[r2SCAN+rVV10] zinc telluride (R-3m): convex hull distance ΔE_hull = 105 meV per atom, cohesive energy = 2.52 eV/atom, density ρ = 5.74 g/cc, DFT+SOC formation energy = -0.420 eV/atom; vs experimental value: ZnTe (F-43m): cohesive energy = 2.28 eV per atom (printed per chemical bond, four bonds per atom pair), formation enthalpy = -30 kcal/mol, or -0.65 eV/atom (298 K); ZnTe (zincblende, F-43m): density = 5.6 g/cm³ (300 K)
[r2SCAN with HSE06 band edges] HZO (P2_1), Y_{Zr} center, in the growth regime where the defect forms most readily: defect formation energy at the valence band maximum (q = +1) = 1.28 eV, defect formation energy at the valence band maximum (q = 0) = 1.77 eV, defect formation energy at the valence band maximum (q = -1) = 2.53 eV
[HSE06] GeSb4S7 (P21/m), Ga on Ge's site: transition level (+/-) above E_v = 1.03 eV, transition level (+/-) below E_c = 0.60 eV
[r2SCAN] MgPd5As (P4/mmm), (100) surface, outermost layer half a plane of MgPd2, subsurface Pd3As: surface formation energy = 1.54 J/m2
[HSE06] rutile (titanium dioxide), V_{O}–Nb_{Ti} (remark: sensitive to the host's soft mode; Nb_Ti–v_O(+3) may not be converged): E_bind (positive means attraction) for Fermi level at the host's own trapped hole's level = -0.22 eV, E_bind (positive means attraction) for Fermi energy at mid-gap = -0.22 eV
[r2SCAN] potassium hexafluoroiridate(IV) (P-3m1), (10-10) surface, outermost layer KF, subsurface 2 F, from the bulk band edges: EA = 4.54 eV
[r2SCAN+rVV10] Rb2AgVS4 (Fddd), (011) surface, outermost layer Rb, subsurface S: surface formation energy = 0.24 J/m2
[r2SCAN with HSE06 band edges] BaTi5O11 (P21/c), C on O's site, site 4e at 0.21 0.57 0.67 (remark: further charges may be stable): transition level (4+/2-) above E_v = 3.30 eV, transition level (4+/2-) below E_c = 0.98 eV
[r2SCAN+rVV10 with HSE06 band edges] Ge2SeS (Pmc2_1), F_{S} center: emission FWHM at 300 K for electron capture in charge state 0 = 0.24 eV
[HSE06] CaLaGa3S7 (P2_1), Mg_{Ga} center, crystallographic site 2a located at 0.51, 0.15, 0.76: donor level (+/0) above E_v = 0.48 eV, donor level (+/0) below E_c = 2.85 eV, acceptor level (0/-) above E_v = 0.64 eV, acceptor level (0/-) below E_c = 2.69 eV
[r2SCAN] MgZn7O8 (P3m1), (11-20) surface, outermost layer half a plane of Zn4O4, subsurface MgZn3O4: surface formation energy = 1.22 J/m2
[r2SCAN with HSE06 band edges] YWN3 (C2/c), H_{i} center: number of unpaired electrons (q = +1) = 0.00, number of unpaired electrons (q = 0) = 1, number of unpaired electrons (q = -1) = 0.00
[r2SCAN+rVV10] Ca5Bi3O (I4/mcm), (100) surface, outermost layer Ca2Bi, subsurface CaBiO: surface formation energy = 0.71 J/m2
[r2SCAN+rVV10 with HSE06 band edges] rubidium tetrabromoaurate (P2_1/c), F_{Br} center, reduced coordinates (0.11, 0.01, 0.38), position 4e: number of unpaired electrons (q = +1) = 1, number of unpaired electrons (q = 0) = 0.00
[r2SCAN] Sr2Ag2NiO2Se2 (I4/mmm), (001) surface, ending in half a plane of Ag over Se: calculated surface gap = 0.55 eV
[r2SCAN with HSE06 band edges] Y2Hf2O5Se2 (I4/mmm), V_{Se} center, in the growth regime where the defect forms most readily (remark: further charges may be stable): formation energy for E_F in the middle of the band gap = 1.15 eV
[r2SCAN+rVV10 with HSE06 band edges] Ba13Sn8Si6As22 (I-42m), samarium incorporated on the tin sublattice: ZPL energy for hole capture by the 0 charge state = 0.85 eV, E_rel (h⁺ capture at q = 0) = 0.51 eV, mean phonon energy ħω for hole capture at q = 0 = 9 meV, lower-bound Huang-Rhys factor for capture of a hole by the defect with charge 0 = 54.3, classical hole capture barrier (q = 0) = 0.06 eV
[r2SCAN with HSE06 band edges] β-HfMo2O8 (C2/c), F on O's site, site 8f at 0.09 0.11 0.58, in the growth that favours it most (remark: further charges may be stable): formation energy for E_F in the middle of the band gap = -0.04 eV
[HSE06] CdCON2H4Cl2 (P-1), Si_{N} center: transition level (+/-) above E_v = 3.28 eV, transition level (+/-) below E_c = 1.98 eV
[r2SCAN] Sr2Bi2Ti2OF2 (I4/mmm), dilute Al impurity (remark: it replaces O): enthalpy of dissolution per solute atom at saturation = 1.58 eV, volume difference relative to the pure host = 28.9 Å³ per solute atom
[r2SCAN with HSE06 band edges] SrTiSiO5 (C2/c), N_{O} center, Wyckoff position 8f (0.19, 0.43, 0.9) (remark: further charges may be stable): zero-phonon line (ZPL) for electron capture at q = 0 = 2.41 eV, structural relaxation energy after a defect of charge 0 captures an electron = 1.41 eV, avg. phonon energy (e⁻ capture at q = 0) = 65 meV, lower bound on the HR factor for electron capture at charge 0 = 21.6, classical nonradiative multiphonon (NMP) barrier for electron capture in charge state 0 = 0.18 eV, emission peak energy for radiative electron capture in charge state 0 = 1.00 eV
[r2SCAN] Y4Zr3O12 (P1), (12-3) surface, ending in Y4Zr3O12 over Y4Zr3O12, from the bulk band edges: EA = 1.01 eV
[HSE06] Cu2CdGeTeSe3 (Cm), (001) surface, outermost layer half a plane of Cu, subsurface TeSe, from the bulk band edges: EA = 4.14 eV
[r2SCAN with HSE06 band edges] Zn3GaAlSe6 (R3), Ga_{Zn} center, in the growth regime where the defect forms most readily: defect formation energy at the valence band maximum (q = +1) = -1.16 eV, defect formation energy at the valence band maximum (q = -1) = 3.60 eV